First-principles data

With PBEsol, we obtain for ZrNF (F4̄3m, no. 216) an a-axis length of 5.133 angstrom, a density of 6.101 g cm⁻³ and an average nearest-neighbor distance ⟨dNN⟩ of 2.223 angstrom. Calculations on Li₂AgP (P6₃/mmc, no. 194) with r2SCAN yield an a-axis length of 4.331 angstrom, a lattice constant c of 7.610 angstrom, a density of 4.103 g cm⁻³, an average nearest-neighbor distance ⟨dNN⟩ of 2.516 angstrom, a shortest Ag–X distance (X in the first shell) of 2.500 angstrom and a first-shell Ag bond distance (max.) of 2.806 angstrom.